compound; space group; method; result
orthorhombic PuCl4; Cmmm, No. 65; r2SCAN+rVV10; "absolute local spin moment on Pu including SOC 3.68 μB; spin contribution to the total magnetic moment with SOC 3.85 μB per formula unit"
tetragonal BiPd3; I4/mmm, No. 139; r²SCAN; "electric field gradient V_zz at Bi -4.10 ×10²¹ V/m²; (V_xx − V_yy)/V_zz at the Bi site 0.00; magnitude of C_Q(Bi) 41.8 MHz; maximum bismuth nuclear quadrupole resonance (NQR) frequency 6.97 MHz"
Ca3NiCu2Al6; R-3m; r²SCAN; "free-carrier plasma energy without interband screening 4.42 eV; smallest principal Drude plasma energy ħω_p 3.93 eV; energy of the lowest plasmon mode 13.71 eV; −ε_1/ε_2 at 633 nm 0.60; percentage of solar radiation absorbed by an opaque slab 37 %; VLT (10 nm film) 28 %"
rhombohedral Pt4Er3; R-3, No. 148; r²SCAN; average volume per atom 20 Å3/atom
Sr2In3Ge2; C2/m; r²SCAN; "imaginary dielectric function ε_2 (interband only) at 0.5 eV 81; imaginary dielectric function ε_2 (interband only) at 0.75 eV 53; imaginary dielectric function ε_2 (interband only) at 1 eV 38; imaginary dielectric function ε_2 (interband only) at 1.25 eV 33; imaginary dielectric function ε_2 (interband only) at 1.5 eV 29; imaginary dielectric function ε_2 (interband only) at 2 eV 21"
cubic Co4CaAs12; Im-3, No. 204; HSE; largest magnitude of the magnetisation integrated over one Co-centred atomic sphere 0.75 μB
tetragonal EuBaH2I2; P4mm, No. 99; r2SCAN+rVV10; "m_e* in the ab plane 0.44 m₀; electron effective mass along c 0.52 m₀"
tetragonal Pd12TaSc3; P4/mmm, No. 123; r²SCAN; bulk modulus B 173 GPa